| crystal | symmetry | method | volume [Å³ per atom] |
|---|---|---|---|
| TiWCo$_4$Ni$_2$ | Pmm2 | PET-OMat-S (machine-learned potential) | 12 |